[r²SCAN] As vacancy in the interfacial region between Al2O3 and the Ga-terminated GaAs(001) substrate, GaAs side of interface 1 (upper cation-terminated (001) face, against Al2O3), 1.7 Å deep, coordinated by 4 Ga (remark: one site in one model; shallow levels aren't counted; the defect moves or rebonds away from this site; includes a wider rearrangement of the stack; a lower state of another sort isn't counted): equilibrium charge state with EF = E_VBM of GaAs = 1 e, q(EF = E_CBM), GaAs = -3 e